Computed values

## (001) tetragonal CoTi$_2$ surface in #139, thickness t = 9.5 Å
PBEsol results
remark: doubtful
net magnetic moment: 0.00 μB/atom

## tetragonal Mn$_3$NbTiHf in #139
revTPSS results
net magnetic moment: 0.23 μB/atom

## L12 Pt$_3$Cr in #221
PBEsol results
net magnetic moment: 0.66 μB/atom
experimental value: saturation moment per atom = 0.545 μB (Cu3Au type, 0 K, ordered state)

## tetragonal SnCu$_3$O$_4$ in #107
rev-vdW-DF2 results
net magnetic moment: 0.09 μB/atom

## (100) tetragonal AlNi$_7$ surface in #139, thickness t = 8.7 Å
GAM results
net magnetic moment: 0.43 μB/atom

## Y₂MnAsO₈ (100) in #119, d_slab = 7.1 Å
PBEsol results
net magnetic moment: 0.17 μB/atom

## LaPrAg₂O₅ in Cm
mBEEF results
net magnetic moment: 0.16 μB/atom

## (100) tetragonal Al$_4$CuCo$_2$Ru surface in #139, thickness t = 3.9 Å
HSE06 results
net magnetic moment: 0.39 μB/atom

## Al$_4$CoRh$_5$, (110) film, roughly 8 Å in thickness, outermost Al sites occupied by Cu
PBEsol results
net magnetic moment: 0.33 μB/atom

## Pd3Ni7 in C2/m, (100) surface, 12.7 Å film
HSE03 results
net magnetic moment: 0.73 μB/atom

## (110) tetragonal Ni$_4$PtFe$_4$Mn surface in #99, thickness t = 5.4 Å
PBEsol results
net magnetic moment: 1.83 μB/atom

## (0001) rhombohedral NiGeO$_3$ surface in #148, thickness t = 13.6 Å
HSE06 results
net magnetic moment: 0.40 μB/atom

## GdPdTl in P-62m, (10-10) surface, 13.3 Å film
HSE06 results
net magnetic moment: 2.46 μB/atom

## (10$\bar{1}$0) rhombohedral NiIr surface in #166, thickness t = 3.8 Å
HSE06 results
net magnetic moment: 1.03 μB/atom

## (101) tetragonal Ni$_4$Rh surface in #139, thickness t = 10.0 Å
r2SCAN results
net magnetic moment: 0.83 μB/atom

## trigonal MnLiKCl$_6$ in #149
HSE12s results
net magnetic moment: 0.33 μB/atom

## tetragonal NiNbSi$_2$ in #129
r2SCAN results
net magnetic moment: 0.14 μB/atom

## (101) tetragonal Al$_3$IrFe$_2$ surface in #123, thickness t = 11.0 Å
r2SCAN results
remark: doubtful
net magnetic moment: 0.36 μB/atom

## orthorhombic Ni$_3$Rh$_2$CoZr$_2$ in #22
PBEsol results
net magnetic moment: 0.21 μB/atom

## (110) tetragonal Rh$_3$MnZr$_4$ surface in #123, thickness t = 11.4 Å
HSE06 results
net magnetic moment: 0.32 μB/atom

## CoCu7 in P21/m
PBEsol results
net magnetic moment: 0.17 μB/atom

## AlCoIr$_2$, (11-20) film, roughly 8 Å in thickness, outermost Al sites occupied by Zn
PBEsol results
net magnetic moment: 0.34 μB/atom

## SrAgVTe3 in P21/m
HISS results
remark: doubtful: the run may have ended in a false, metastable or unconverged electronic or spin state
net magnetic moment: 0.39 μB/atom

## tetragonal Pb$_2$FeTaO$_6$ (lead ferrotantalate) in #87, (100) surface plane, thickness t = 11.2 Å
HSE06 results
remark: not the ground state
net magnetic moment: 0.50 μB/atom